We ran LAK on r2SCAN geometries on a Ga atom (neighbours O at 1.82, 1.85, 1.87 and 1.91 Å; nearest metal Ga at 3.04 Å; 4.22 Å from the defect) at an O vacancy (charge +1; the missing O was bonded to 1 In and 2 Ga; nearest metals Ga at 2.2 Å, In at 2.3 Å, Ga at 2.9 Å, In at 2.9 Å and Zn at 3.6 Å) in InGaZnO4 in the amorphous phase (remark: not checked against measurements; a learned potential made the glass; the isotropic part lacks core polarization; this form is never the stable one in HSE06) and found that its Ga-69 isotropic HFCC is 54.4 MHz, its ⁶⁹Ga principal HFCC (smallest in magnitude) is 51.0 MHz, its ⁶⁹Ga hyperfine principal value (intermediate in magnitude) is 51.3 MHz and its largest-magnitude ⁶⁹Ga A-tensor principal component is 61.0 MHz. When interstitial H next to interstitial O in beta-Ga2O3 (C2/m) (charge +1, on the O site with 3 Ga at 1.84 to 1.94 Å, atom: O with 1 O at 1.43 Å and 2 Ga at 1.87 to 1.95 Å, bonded to the defect's own O) is calculated with r2SCAN, the O Bader charge q (ground state) is -0.71 e and the shift in the QTAIM atomic charge of O from its value in the defect-free crystal is 0.59 e. We ran scalar-relativistic r2SCAN on a pair of neutral Ga and As atoms in vacuum (lowest state identified, negative values mean the arsenic end is negative) and found that its dipole moment at R = 0.6 Å is 0.47 D, its dipole moment at R = 0.7 Å is 0.12 D, its dipole moment at R = 0.8 Å is 0.57 D, its dipole moment at R = 0.9 Å is 0.21 D, its dipole moment at R = 1 Å is -0.13 D and its dipole moment at R = 1.1 Å is -0.47 D. We ran r2SCAN+rVV10 on EtSH adsorbed on Ge(100)-(2×1), with one OH and one H on each dimer, and every OH on the same side of the row (molecularly adsorbed at 0.78 per nm²) and found that its shortest H-bond distance r(H···O), adsorbate S-H donor is 2.04 Å. When a 5-atom niobium nucleus on the surface of monolayer MoS2 (lowest in energy among the heaped or upright isomers) is calculated with r2SCAN+rVV10, the shortest Nb-Nb distance in the cluster is 2.27 Å, the shortest distance to a surface S atom is 2.29 Å, the q_B(cluster) is 2.57 e, the cluster-projected net spin moment, Hirshfeld scheme is 0.6 μB and the metal–support adhesion energy of the whole cluster, with the free cluster held in its adsorbed shape (positive if bound) is 6.35 eV. We ran r2SCAN+rVV10//rev-vdW-DF2 on the elementary step Rh(PF3)* + * → Rh* + PF3* on Rh(111) (remark: the same calculation in rev-vdW-DF2 missed its lab check; the slab's lower magnetic state isn't used) and found that its forward activation barrier from the adsorbed reactant is 0.08 eV. When the reaction Hf(NMe2)4 → HfC8H24N4(H)* (in which the surface's O-H bond parts, with what it took from the surface in brackets; Hf(NMe2)4 = tetrakis(dimethylamido)hafnium) at a full inhibitor layer of (diethylamino)trimethylsilane (bound by SiMe3(NEt2) + H* → SiC3H9* + C4H11N; 2.5 per nm²) on amorphous HfO2 with 6.7 OH/nm² (lateral cell area 1.19 nm², under 10 Pa of gas) is calculated with transition-state theory on optB88-vdW//r2SCAN+rVV10 (remark: not checked against measurements; one patch of a glass that a learned potential made; with estimated vibrations), the Arrhenius activation energy E_a with the adsorbed state as initial state, T = 250 °C is 0.31 eV, the lg(k/s⁻¹) for the reaction starting from the adsorbed state, 250 °C is 8.0 and the lg(r_f / s⁻¹) per site, reverse reaction excluded, T = 250 °C is 0.8. When wurtzite ZnO doped with Mg (50% of all cation sites), with the dopants restricted to alternating c-planes (Zn24Mg24O48 supercell, zero stress) is calculated with r2SCAN+rVV10 (remark: not checked against measurements), the piezoelectrically stiffened longitudinal sound velocity along the c axis is 7.07 km/s. When the reaction Ni(CH2CHCH2)Cp(g) + 2/3 Si3H8(g) → NiSi2(s) + 4 C2H2(g) + 11/3 H2(g) is calculated with r2SCAN+rVV10//rev-vdW-DF2 (remark: this method missed its lab check, putting depositions too far uphill), the E_elec(products) − E_elec(reactants) is 7.17 eV, the Δ_rG at 200 °C, p_i = 1 bar for every gas is 2.71 eV, the Δ_rG at 300 °C, p_i = 1 bar for every gas is 1.91 eV and the Δ_rG at 400 °C, p_i = 1 bar for every gas is 1.10 eV. When acid hydrolysis of the Si–N bond in the silicon nitride cluster model Si(NH2)(OH)2-N(SiH3)2 by H3O⁺ in aqueous solution (3 added explicit waters, c(etchant) = 1 mol/L, along the associative path) is calculated with PBE0-D3(BJ)/SMD//B3LYP-D4 (remark: this method missed its lab check; the change with temperature is unreliable; ωB97M-V's Si-N barriers are far below those from measured etch rates), the log10 of the Eyring rate constant per bond (s⁻¹) at 80 °C and 1 M etchant is 7.1 and the log10 of the Eyring rate constant per bond (s⁻¹) at 160 °C and 1 M etchant is 6.1. When the step along [001] on the (110) surface of NiAl (Pm-3m) (unreconstructed, one layer high, from the vicinal (320) surface with terraces 10.1 Å wide, second lowest-energy edge termination in PBEsol at midway chemical potentials, whose least coordinated atom is Ni with 8 neighbours, with 0.5 fewer Al atoms per period than the crystal and its terraces would have) is calculated with PBEsol (remark: such dipoles came out smaller than the few measured ones), the step dipole per period along the edge (positive values lower the work function) is 0.107 D. When the gas-phase dissociative ionization e⁻ + Ga(NCO)2 → Ga(NCO)⁺ + NCO + 2 e⁻ is calculated with ωB97M-V//ωB97X-D3(BJ) (remark: not checked against measurements), the thermochemical threshold E_th(0 K) is 11.80 eV. When the reaction Mo((CH3)3CN)* → Mo* + (CH3)3CN* on Mo(111) is calculated with r2SCAN+rVV10//rev-vdW-DF2 (remark: this method puts whole depositions too far uphill), the reaction energy with each species adsorbed separately is 0.33 eV. We ran HSE06 on silicon-site zinc (Zn_Si) in orthorhombic disilicon dinitride oxide (Si2N2O) (#36) (charge -1, spin 1/2, about C1 symmetry, nucleus: O with 2 Si at 1.62 to 1.63 Å, 2.71 Å from the atom with the most spin) and found that its isotropic hyperfine interaction with the oxygen-17 nucleus is -4.47 MHz, its oxygen-17 anisotropic hyperfine constant b, defined by A∥ = a + 2b is -4.34 MHz, its ¹⁷O nuclear quadrupole coupling e²Qq/h is -5.41 MHz, its electric field gradient asymmetry parameter is 0.19, its N↑ − N↓ in the atom's Voronoi cell is 0.022 electrons and its s-projected spin magnetization within the atom's PAW sphere is 0.001 electrons. When the gas-phase dissociative electron attachment e⁻ + SnF(OH)2 → Sn(OH)2⁻ + F is calculated with ωB97M-V//ωB97X-D3(BJ) (remark: not checked against measurements), the thermochemical threshold E_th(0 K) is 2.36 eV. When the reaction Ru(Me-amd)2(CO)2(g) + SiH3N(CH3)2(g) → RuSi(s) + 2 CH3NCCH2(g) + CH3NCH2(g) + 2 HCN(g) + 2 CO(g) + 5 H2(g) (Me-amd: N,N'-dimethylacetamidinate) is calculated with ωB97M-V with measured sublimation enthalpies and rev-vdW-DF2's formation energy of the solid (remark: this method missed its lab check), the heat of reaction at 298 K (ΔH) is 6.89 eV. We ran LAK on r2SCAN geometries on SiGe (F-43m) with P on 3.7% of the Ge sites (8.7×10²⁰ cm⁻³) (ordered alloy, periodic array of neutral dopants, at the undoped r2SCAN lattice, no spin-orbit coupling) (remark: the same calculation in HSE06 missed its lab check) and found that its calculated energy gap change of the dopant-free host with an equal number of excess electrons in a homogeneous neutralizing background is -0.004 eV, its optical effective mass for the same electron doping modelled by a uniform neutralising background instead of dopants is 0.385 m_e and its intraband plasma frequency of the pure host at equal electron doping with a homogeneous neutralizing background is 1.76 eV. We ran r2SCAN+rVV10//rev-vdW-DF2 on IrAl(110), Al/Ir-terminated: cyclo[C(CH2CH3)CH2CH2CH2CH]* → cyclo[C(CH2CH3)CH2CH2CHCH]* + H* (remark: the same calculation in rev-vdW-DF2 missed its lab check) and found that its forward activation barrier from the adsorbed reactant is 0.71 eV and its transition-state level on the energy profile, with the gas-phase reactant as zero is -0.76 eV. When an O atom (bonded to 3 Ga and 1 Zn; 3.13 Å from the defect) at an O vacancy (charge +2; the missing O was bonded to 2 In and 1 Zn; nearest metals In at 2.2 Å, In at 2.5 Å, Zn at 2.7 Å, Ga at 3.4 Å and Ga at 3.5 Å) in a-In–Ga–Zn–O with cation ratio In:Ga:Zn = 1:3:2 is calculated with r2SCAN (remark: not checked against measurements; a learned potential made the glass; includes a lasting rearrangement of the glass; without the cell's charged background, about 0.2 eV higher per unit of positive charge; with the core hole its sign may differ), the initial-state chemical shift of the O 1s binding energy from its mean in the defect-free film is 0.20 eV and the initial-state oxygen 1s core-electron binding energy minus that of the same atom without the defect is 0.26 eV. We ran r2SCAN on an Mo atom dissolved interstitially in amorphous SiBCN with 8% H content (total cell charge +4, mean over cells of the lowest-energy site) (remark: this method missed its lab check; the glass is a bond-switching model; the guest binds to a flaw of the glass in some cells) and found that its d_min(Mo–X), X = any neighbouring atom is 2.01 Å. When L21 Au2ZrIn (after r2SCAN structural relaxation) is calculated with PBEsol, the G/A (ballistic) across (001) is 0.497 ×10¹⁵ S/m², the G/A (ballistic) across (110) is 0.513 ×10¹⁵ S/m² and the G/A (ballistic) across (111) is 0.545 ×10¹⁵ S/m². When cubic hafnium nitride (HfN) (#225) (stretched along [100], otherwise unconstrained) is calculated with r2SCAN, the length of the most stretched Hf–N bond at 0% tensile strain is 2.261 Å, the length of the most stretched Hf–N bond at 1% tensile strain is 2.284 Å, the length of the most stretched Hf–N bond at 2.5% tensile strain is 2.318 Å, the length of the most stretched Hf–N bond at 5% tensile strain is 2.374 Å and the length of the most stretched Hf–N bond at 7.5% tensile strain is 2.431 Å. We ran LDA on parallel-stacked bilayer WS2 at the midpoint of the sliding path from AbA BcB to AbA CaC (sites labeled bottom to top, uppercase for anions and lowercase for cations) (remark: not checked against measurements) and found that its energy difference ΔE with respect to the AbA BcB stacking order is 17.58 meV per unit cell and its interlayer gap Δz between the interfacial atomic planes is 3.079 Å. When rock-salt zirconium nitride (#225) (after r2SCAN structural relaxation) is calculated with LAK + Boltzmann transport with a constant mean free path (remark: not checked against measurements), the transverse ordinary magnetoresistance Δρ/ρ_0 (three-axis mean, B × mean free path = 100 T·nm) is 0.62 %, the transverse ordinary magnetoresistance Δρ/ρ_0 (three-axis mean, B × mean free path = 1000 T·nm) is 9.1 %, the three-axis-averaged longitudinal orbital magnetoresistance at Bλ = 100 T·nm is 0.41 % and the three-axis-averaged longitudinal orbital magnetoresistance at Bλ = 1000 T·nm is 3.7 %.